{"compound": "InGaAlP3", "space_group": "Cm", "method": "WC", "hole mass (harmonic mean over directions) [m_e]": 0.240}
{"compound": "Ge3N2O3", "space_group": "Cmcm", "method": "r2SCAN+rVV10", "remark": "doubtful", "hole mass (harmonic mean over directions) [m_e]": 0.888}
{"compound": "SnGeS2Se2", "space_group": "C2/m", "method": "GLLB-SC", "hole mass (harmonic mean over directions) [m_e]": 0.497}
{"compound": "Rb2Mg8YLuSb8", "space_group": "C2/m", "method": "PBE", "remark": "doubtful: the gap is so narrow that the bands may be inverted", "hole mass (harmonic mean over directions) [m_e]": 0.192}
{"compound": "In₂SiGeO₇", "space_group": "Cm", "method": "PBEsol", "remark": "doubtful", "hole mass (harmonic mean over directions) [m_e]": 2.333}
{"compound": "thallium strontium lead iodide (Tl₂SrPbI₆)", "space_group": "C2/m", "method": "PBEsol", "hole mass (harmonic mean over directions) [m_e]": 1.217, "energy of mixing from TlPbI3 and TlSrI3 in the Cmcm structure [meV/atom]": 1.296}
{"compound": "InAlO3", "space_group": "R32", "method": "r²SCAN", "remark": "doubtful", "hole mass (harmonic mean over directions) [m_e]": 1.745}
{"compound": "Hf4SeS7", "space_group": "P3m1", "method": "PBE+D3(BJ)", "hole mass (harmonic mean over directions) [m_e]": 0.635, "shear modulus (Hill average) [GPa]": 27.73, "Young's modulus (Hill average) [GPa]": 67.03, "highest zone-centre vibration of the computed cell [cm⁻¹]": 327.7, "energy of mixing from HfS2 and HfSe2 in the P-3m1 structure [meV/atom]": 1.193}
{"compound": "Hf2TiS6", "space_group": "C2/m", "system": "sheet, 2 layers", "method": "r2SCAN+D3(BJ)", "hole mass (harmonic mean over directions) [m_e]": 0.245}
{"compound": "BP", "space_group": "P63/mmc", "system": "sheet, 2 layers", "method": "vdW-DF-C09", "hole mass (harmonic mean over directions) [m_e]": 0.103}
{"compound": "ordered Sb₂Se₁.₅Te₁.₅", "space_group": "Cm", "system": "atomically thin sheet, layer count 1", "method": "PBE+D3(BJ)", "remark": "doubtful", "hole mass (harmonic mean over directions) [m_e]": 0.218}
{"compound": "Na₂BrF", "space_group": "P4/mmm", "method": "PBE", "remark": "doubtful", "hole mass (harmonic mean over directions) [m_e]": 1.609}
{"compound": "Zn₆Te₄SSe", "space_group": "P-4m2", "method": "PBEsol", "hole mass (harmonic mean over directions) [m_e]": 0.198, "energy of mixing from Zn6S5Se and Zn6Te5Se in the P-4m2 structure [meV/atom]": 25.49}
{"compound": "Al3In2As3Sb2", "space_group": "Cm", "method": "PBEsol+D3(BJ)", "hole mass (harmonic mean over directions) [m_e]": 0.136, "energy of mixing from In5As3Sb2 and Al5As3Sb2 in the Cm structure [meV/atom]": 11.31}
{"compound": "InS", "space_group": "P63/mmc", "system": "sheet, 2 layers", "method": "r2SCAN+D3(BJ)", "hole mass (harmonic mean over directions) [m_e]": 4.877}
{"compound": "Cd₃Na₂SeS₃", "space_group": "R3m", "method": "PBEsol", "hole mass (harmonic mean over directions) [m_e]": 0.439, "energy of mixing from Na2Cd3S4 and Na2Cd3Se4 in the P-43m structure [meV/atom]": 0.458}
{"compound": "Bi₂Na₂SO₃", "space_group": "Imm2", "method": "mBJ", "remark": "doubtful", "hole mass (harmonic mean over directions) [m_e]": 0.797}
{"compound": "Zn₆Te₃S₂Se", "space_group": "P-4m2", "method": "LDA", "hole mass (harmonic mean over directions) [m_e]": 0.209, "energy of mixing from Zn6S5Se and Zn6Te5Se in the P-4m2 structure [meV/atom]": 45.89}
{"compound": "ZnBe₃STeSe₂", "space_group": "Cm", "method": "PW91", "hole mass (harmonic mean over directions) [m_e]": 0.357}
{"compound": "BiSbS3", "space_group": "P21/m", "system": "sheet, 1 layer", "method": "r²SCAN", "remark": "doubtful", "hole mass (harmonic mean over directions) [m_e]": 0.740}
{"compound": "ordered Na₀.₅Li₀.₅Ta₀.₂₅Nb₀.₇₅O₃", "space_group": "R3", "method": "PBEsol", "hole mass (harmonic mean over directions) [m_e]": 2.646, "energy of mixing from NaLiTa2O6 and NaLiNb2O6 in the R3 structure [meV/atom]": 1.280}
{"compound": "SnGe3Se2Te2", "space_group": "Cm", "method": "PBEsol", "remark": "doubtful", "hole mass (harmonic mean over directions) [m_e]": 0.183}
{"compound": "Na₃BSeS₂", "space_group": "C2/c", "method": "r2SCAN+D3(BJ)", "remark": "doubtful", "hole mass (harmonic mean over directions) [m_e]": 1.643}
{"compound": "2H-PbI₂", "system": "atomically thin sheet, layer count 1", "method": "PBE+D3(BJ)", "hole mass (harmonic mean over directions) [m_e]": 1.127}